DFT results

## Zr₅NbC₆ (zirconium niobium carbide) (C2/m)
PET-OMat-S (machine-learned potential) results
GH: 161.2 GPa
Young's modulus E in the Hill approximation: 392.3 GPa
Poisson's ratio (Voigt–Reuss–Hill average): 0.217
polycrystalline P-wave velocity: 8.130 km/s
polycrystalline shear wave velocity: 4.888 km/s
θD from elastic constants: 689.1 K

## EuFe₂Si₂ (europium iron silicide) (I4/mmm), Ba on the Eu site, 1 in 5
PBEsol results
lattice constant a: 3.965 angstrom
unit-cell parameter c: 9.885 angstrom
average distance from the dopant site to its 16 nearest neighbors: 3.170 angstrom
relative change in volume per atom: 3.279 %

## intermetallic TiAuAl (11-20) (P-6m2), 4.3 Å film
PBEsol results
WF: 4.65 eV

## Si2GeSn (Ama2), (100) surface, 6.0 Å film, hydrogen-capped
TPSS results
computed lowest direct bandgap: 1.391 eV

## intermetallic Zr₅RuFe₄ (101) (P4/mmm), 9.3 Å film
HSE06 results
remark: doubtful
WF: 3.59 eV

## Mg₂NiSO₃ (Amm2)
BEEF-vdW results
volume: 11.6 Å3/atom

## intermetallic V₄CrMn₃ (P4/mmm)
SevenNet-0 (machine-learned potential) results
remark: without LO-TO splitting
highest optical phonon frequency at Γ: 303 cm-1

## Cd2HgO3 (Cc)
HSEsol results
remark: doubtful: it includes the strain energy of another functional's geometry
mixing energy relative to HgO and CdO in the C2/c structure: 31.33 meV/atom

## YTaGe (yttrium tantalum germanide) (P4/nmm), (100) facet, 4.0 Å film
r2SCAN results
WF: 3.29 eV

## Sn2BiSbSe5 (Cm), neutral Sn-on-Bi antisite, 36-atom cell, from the pure elements
r2SCAN results
defect formation enthalpy ΔHf: -0.11 eV

## La₆AlCrO₂ (lanthanum aluminum chromium oxide) (Fm-3m)
LDA results
density of states N(E) averaged over approximately EF ± 0.4 eV: 0.958 states/eV per atom
spin polarization near EF: 0.70 %
max. atomic spin moment ms: 3.964 Bohr magnetons

## Ti₃Te₂ (titanium telluride) (I4/mmm), neutral Te antisite on the Ti site (9-fold site), 45-atom cell
HSE06+D3(BJ) results
density of states N(E) averaged over approximately EF ± 0.4 eV: 0.470 states/eV per atom

## Pd2AuIn (P4/mmm), neutral H interstitial, 32-atom cell
r2SCAN results
maximum host-atom displacement: 0.073 angstrom

## stibnite (Sb₂S₃)
TPSS results
effective mass of electrons: 0.40 m₀

## ordered Y₂PTe₀.₅Se₀.₅ (C2/m)
PET-MAD-S 1.6 (machine-learned potential) results
bulk elastic modulus: 66 GPa

## intermetallic TiAuCuIn (110) (F-43m), 6.8 Å film
HSE06 results
WF: 4.52 eV